ZrTa3N6 (space group P2_1/m) by DFT-r2SCAN → n(Zr 4d) per atom summed over filled states 2.1, EF-referenced center of mass of the occupied Zr 4d partial DOS -4.61 eV, n(Ta 5d) per atom summed over filled states 2.7, EF-referenced center of mass of the occupied Ta 5d partial DOS -5.58 eV, n(N 2p) per atom summed over filled states 4.1, EF-referenced center of mass of the occupied N 2p partial DOS -4.83 eV
Er3Ga5O12 (space group Ia-3d) by DFT-r2SCAN → n(Er 5d) per atom summed over filled states 1.1, mean energy of the filled erbium 5d states measured from the valence band edge -2.43 eV, n(Ga 4s) per atom summed over filled states 0.5, mean energy of the filled gallium 4s states measured from the valence band edge -5.10 eV, n(Ga 4p) per atom summed over filled states 0.8, mean energy of the filled gallium 4p states measured from the valence band edge -3.01 eV
Sc5Cu2Te (space group I4/mcm) by DFT-r2SCAN → n(Te 5p) per atom summed over filled states 4.6, EF-referenced center of mass of the occupied Te 5p partial DOS -4.73 eV
BaIr4Ga6 (space group P-6m2) by DFT-r2SCAN → n(Ba 5p) per atom summed over filled states 5.9, EF-referenced center of mass of the occupied Ba 5p partial DOS -12.72 eV, n(Ir 5d) per atom summed over filled states 8.1, EF-referenced center of mass of the occupied Ir 5d partial DOS -2.54 eV, n(Ga 4s) per atom summed over filled states 1.2, EF-referenced center of mass of the occupied Ga 4s partial DOS -6.58 eV
Y2Sb2O (space group C2/m) by r2SCAN+rVV10 → n(O 2p) per atom summed over filled states 4.9, EF-referenced center of mass of the occupied O 2p partial DOS -5.33 eV
YPt2Sn (space group P63/mmc) by DFT-r2SCAN → n(Sn 5p) per atom summed over filled states 2.8, EF-referenced center of mass of the occupied Sn 5p partial DOS -3.63 eV
NdAlGe2O7 (space group P2_1/c) by DFT-r2SCAN → n(Ge 4p) per atom summed over filled states 1.0, mean energy of the filled germanium 4p states measured from the valence band edge -4.11 eV, n(O 2p) per atom summed over filled states 5.0, mean energy of the filled oxygen 2p states measured from the valence band edge -2.43 eV
La3Pd3Si (space group C2/m) by DFT-r2SCAN → n(La 5d) per atom summed over filled states 2.1, EF-referenced center of mass of the occupied La 5d partial DOS -2.11 eV, n(La 4f) per atom summed over filled states 0.2, EF-referenced center of mass of the occupied La 4f partial DOS -1.99 eV, n(Pd 4d) per atom summed over filled states 9.2, EF-referenced center of mass of the occupied Pd 4d partial DOS -3.45 eV